First-principles data

According to DFT-PBEsol, an As_Se center in CuLaOSe [#129] (1 out of 8) (remark: doubtful: it includes the strain energy of another functional's geometry) has a substitution energy of 1.15 eV. At the DFT-PBEsol level, a Fe_Al center in AlBN2 [#156] (-1.6% (0001) epitaxial strain, dopant fraction 1/9) shows a substitution energy of 3.90 eV. According to DFT-r2SCAN, Bi substituting for Sn in Cu2ZnSnS4 [I-42m] (1 in 4) has a substitution energy of 1.27 eV. At the PBE+D3(BJ) level, a Zn_Al center (site 3 of 4) in ordered AlTe0.25Se0.25S0.5 [#156] (1 out of 16) shows a substitution energy of 0.88 eV. At the DFT-r2SCAN level, a C_N center (site 1 of 5) in yttrium scandium indium nitride YSc2In2N5 [#44] (1 out of 15) shows a substitution energy of 3.70 eV. According to SevenNet-l3i5 (machine-learned potential), an O_N center (site 3 of 3) in titanium niobium nitride Ti3Nb2N5 [#12] (1 out of 15) has a substitution energy of -1.21 eV. According to DFT-PBEsol, an In_Pd center in L10 AuPd [#123] (1 out of 16) has a substitution energy of -1.34 eV. According to DFT-PBE, a Nb_Zr center in ZrHf2BC2 [#156] (1 out of 4) has a substitution energy of -0.06 eV. At the PET-OMat-S+D3(BJ) (machine-learned potential) level, P substituting for Se (site 1 of 4) in WMoS2Se2 [P3m1] (1 in 12) shows a substitution energy of 0.93 eV. According to optB88-vdW, an As_Ge center in tantalum germanide TaGe2 [#153] (1 out of 18) (remark: doubtful: it includes the strain energy of another functional's geometry) has a substitution energy of 0.16 eV. At the DFT-PBEsol level, a Be_Al center in ordered Ga0.75Al0.25As0.25P0.5Sb0.25 [#39] (1 out of 4) (remark: doubtful) shows a substitution energy of 0.65 eV. At the PBE+D3(BJ) level, Te substituting for Sb (site 5 of 5) in Ga4Al4As3Sb5 [P1] (1 in 10) (remark: doubtful: it includes the strain energy of another functional's geometry) shows a substitution energy of 0.03 eV. At the DFT-PBE level, Zn substituting for Al (site 1 of 2) in B3Al2P5 [Cm] (1 in 6) shows a substitution energy of 0.55 eV. At the LAK level, As substituting for Se in Sn2SeO3 [R-3m] (1 in 4) (remark: doubtful: it includes the strain energy of another functional's geometry) shows a substitution energy of 2.20 eV. At the DFT (LDA) level, a Ge_Al center in ordered Sc0.5Al0.5N [#166] (1 out of 7) (remark: doubtful: it includes the strain energy of another functional's geometry) shows a substitution energy of 3.95 eV. At the DFT-PBE level, an In_Ag center (3-fold site) in silver lead oxide Ag5Pb2O6 [#162] (1 out of 10) (remark: doubtful: it includes the strain energy of another functional's geometry) shows a substitution energy of -1.44 eV. According to vdW-DF2, a Mo_Ta center in tantalum oxide Ta2O5 [#65] (1 out of 8) (remark: doubtful: it includes the strain energy of another functional's geometry) has a substitution energy of 3.87 eV. At the PET-MAD-S 1.6 (machine-learned potential) level, In substituting for Al (site 1 of 4) in CuAl7 [C2/m] (1 in 21) shows a substitution energy of 0.81 eV. At the LAK level, Sb substituting for Si (site 7 of 11) in SnSi11 [P3m1] (1 in 44) (remark: doubtful: it includes the strain energy of another functional's geometry) shows a substitution energy of 1.30 eV. According to SCAN, a S_N center in Al6C3N2 [#166] (1 out of 6) (remark: doubtful: it includes the strain energy of another functional's geometry) has a substitution energy of 1.79 eV. At the DFT (LDA) level, a Cl_S center (next to 3 Sn) in SnTiS2Te2 [#156] (1 out of 8) (remark: doubtful: it includes the strain energy of another functional's geometry) shows a substitution energy of -0.69 eV. At the r2SCAN+rVV10 level, Ag substituting for Na in Na2Be2O3 [P21/c] (1 in 8) (remark: doubtful: it includes the strain energy of another functional's geometry) shows a substitution energy of 3.03 eV. At the WC level, a N_C center (next to 3 Nb and 3 Ta) in tantalum niobium carbide Ta2NbC3 [#164] (1 out of 12) (remark: doubtful: it includes the strain energy of another functional's geometry) shows a substitution energy of -1.42 eV. At the PET-MAD-S 1.6 (machine-learned potential) level, Te substituting for Sb in Al3PAsSb [Cm] (1 in 6) shows a substitution energy of -0.57 eV. According to DFT-PBE, an Y_Zn center (site 2 of 5) in cadmium zinc oxide CdZn5O6 [#156] (1 out of 15) (remark: doubtful) has a substitution energy of -4.04 eV. According to PBE+D3(BJ), a Sb_Se center (site 2 of 4) in WSSe [#156] (1 out of 12) has a substitution energy of 2.21 eV. According to PET-OMat-S+D3(BJ) (machine-learned potential), vanadium replacing titanium in titanium tin sulfide TiSn2S6 [#164] (1 out of 4) has a substitution energy of 1.85 eV. According to DFT-PBE, an I_Cl center (9-fold site) in ordered Ba0.5Sr0.5FCl [#74] (1 out of 8) has a substitution energy of 1.49 eV. According to BLYP, a Zn_Al center in Li-Pd-Al compound Li2PdAl [#216] (1 out of 8) (remark: doubtful: it includes the strain energy of another functional's geometry) has a substitution energy of 0.29 eV. According to DFT-PBEsol, an Ir_Ru center in tantalum ruthenium antimonide TaRuSb [#216] (1 out of 8) (remark: doubtful: it includes the strain energy of another functional's geometry) has a substitution energy of 0.31 eV. At the DFT (LDA) level, a Te_Se center (site 4 of 4) in ordered In0.75Ga0.25Se [#156] (1 out of 16) (remark: doubtful: it includes the strain energy of another functional's geometry) shows a substitution energy of 0.56 eV. At the SevenNet-0 (machine-learned potential) level, Al substituting for Ge in GeSb2Te4 [R3m] (1 in 4) (remark: doubtful: it includes the strain energy of another functional's geometry) shows a substitution energy of -0.36 eV.